Simulation summary

crystal, space group, method, result
C16H12I2N4O2, #2, r²SCAN+rVV10, nearest neighbours (H–O) 1.01 Å; nearest neighbours (C–H) 1.08 Å; nearest neighbours (N–N) 1.25 Å; nearest neighbours (C–O) 1.33 Å; nearest neighbours (C–N) 1.34 Å; nearest neighbours (C–C) 1.38 Å
Ag6Zn2Ga3, R-3m, r²SCAN, nearest neighbours (Ag–Zn) 2.74 Å; nearest neighbours (Ag–Ga) 2.83 Å
C12H14I2N2, #14, r²SCAN+rVV10, nearest neighbours (C–H) 1.08 Å; nearest neighbours (C–N) 1.35 Å; nearest neighbours (C–C) 1.37 Å; nearest neighbours (H–I) 2.84 Å
NaCu2O2, #62, r²SCAN+U, nearest neighbours (Cu–O) 1.85 Å; nearest neighbours (Na–O) 2.29 Å
BaCmCl5, #15, r²SCAN+rVV10, nearest neighbours (Cm–Cl) 2.77 Å; nearest neighbours (Ba–Cl) 3.17 Å
Y4PdTe2Se, #10, r²SCAN+rVV10, nearest neighbours (Y–Pd) 2.80 Å; nearest neighbours (Y–Se) 2.89 Å; nearest neighbours (Y–Te) 3.07 Å
Ca4Au10In3, #64, r²SCAN, nearest neighbours (Au–Au) 2.80 Å; nearest neighbours (Au–In) 2.83 Å; nearest neighbours (Ca–Au) 2.90 Å
BaCa3Mg4, #123, r²SCAN, nearest neighbours (Ca–Mg) 3.44 Å; nearest neighbours (Ba–Mg) 3.63 Å
NiPd2AuAl4, #166, r²SCAN, nearest neighbours (Pd–Al) 2.51 Å; nearest neighbours (Ni–Al) 2.52 Å; nearest neighbours (Au–Al) 2.68 Å
Ba2MnUTe5, Cmc21, r²SCAN+rVV10, nearest neighbours (Mn–Te) 2.64 Å; nearest neighbours (U–Te) 3.01 Å; nearest neighbours (Ba–Te) 3.41 Å
YPtAl6, #123, r²SCAN, nearest neighbours (Al–Al) 2.48 Å; nearest neighbours (Pt–Al) 2.54 Å; nearest neighbours (Y–Al) 3.21 Å
Ca2Pt3O8, #12, r²SCAN, nearest neighbours (Pt–O) 1.99 Å; nearest neighbours (Ca–O) 2.28 Å